compound; system; method; d(C–H) of the breaking bond [angstrom]; Mayer bond order of the breaking C–H bond; forming C–H bond length [angstrom]; MBO(C···H) for the bond being formed
transition state of the gas-phase abstraction Nb((CH3)3CN)(N(CH3)2)3 + CH3 → Nb(CH3C(CH2)(CH3)N)(N(CH3)2)3 + CH4; S = 1/2 pathway; ωB97X-D3(BJ); 1.33; 0.51; 1.36; 0.55